With ωB97M-V//ωB97X-D3(BJ), we obtain for dissociative electron capture by FeO(OH)2 in the gas phase giving FeO(OH) + OH⁻ (remark: not checked against measurements; the double hybrid and the other functionals disagree; a ground state's spin is unsure) a thermochemical threshold energy at 0 K of 1.09 eV.
With CCSD(T)//ωB97X-D3(BJ), we obtain for the gas-phase dissociative ionization e⁻ + InMeEt → InEt + CH3⁺ + 2 e⁻ (remark: not checked against measurements) a thermochemical threshold energy at 0 K of 10.89 eV.
Calculations on the gas-phase dissociative electron attachment e⁻ + InO(OH) → InO + OH⁻ with CCSD(T)//ωB97X-D3(BJ) (remark: not checked against measurements) yield a thermochemical threshold energy at 0 K of 1.36 eV.
Calculations on the ZnI⁺ + Br + 2e⁻ channel in electron ionization of gaseous ZnBrI with PBE0-D3(BJ)//ωB97X-D3(BJ) (remark: not checked against measurements) yield a thermochemical threshold energy at 0 K of 12.09 eV.
Calculations on the gas-phase dissociative ionization e⁻ + WO2(NMe2)2 → WO2(NMe2) + NMe2⁺ + 2 e⁻ with B2GP-PLYP-D3(BJ)//ωB97X-D3(BJ) (remark: not checked against measurements; a ground state's spin is unsure; the ion is taken intact, though it has a lower isomer) yield a thermochemical threshold energy at 0 K of 12.81 eV.
With ωB97M-V//ωB97X-D3(BJ), we obtain for the gas-phase dissociative ionization e⁻ + TaCl4(NMe2) → TaCl4⁺ + NMe2 + 2 e⁻ (remark: not checked against measurements) a thermochemical threshold energy at 0 K of 10.40 eV.
With CCSD(T)//ωB97X-D3(BJ), we obtain for the gas-phase ion-pair formation e⁻ + C6H5F → C6H4F⁺ (SMILES Fc1[c]cccc1) + H⁻ + e⁻ (parent molecule: fluorobenzene) (remark: not checked against measurements) a thermochemical threshold energy at 0 K of 13.20 eV.
With r²SCAN-D4//ωB97X-D3(BJ), we obtain for the gas-phase ion-pair formation e⁻ + CpH → C5H5⁺ (SMILES [C]1=CCC=C1) + H⁻ + e⁻ (parent molecule: cyclopentadiene) (remark: not checked against measurements) a thermochemical threshold energy at 0 K of 12.27 eV.
Calculations on the gas-phase dissociative electron attachment e⁻ + InMe2(SiMe3) → InMe2⁻ + SiMe3 with PBE0-D3(BJ)//ωB97X-D3(BJ) (remark: not checked against measurements) yield a thermochemical threshold energy at 0 K of 1.39 eV.
Calculations on the gas-phase dissociative ionization e⁻ + AlH3(NEtMe2) → AlH2(NEtMe2) + H⁺ + 2 e⁻ with CCSD(T)//ωB97X-D3(BJ) (remark: not checked against measurements) yield a thermochemical threshold energy at 0 K of 17.35 eV.
Calculations on the gas-phase ion-pair formation e⁻ + Sb(SH)3 → Sb(SH)2⁺ + SH⁻ + e⁻ with r²SCAN-D4//ωB97X-D3(BJ) (remark: not checked against measurements) yield a thermochemical threshold energy at 0 K of 7.56 eV.
With CCSD(T)//ωB97X-D3(BJ), we obtain for the gas-phase dissociative electron attachment e⁻ + Zr(SH)4 → Zr(SH)3⁻ (rearranged) + SH (remark: not checked against measurements) a thermochemical threshold energy at 0 K of 0.37 eV.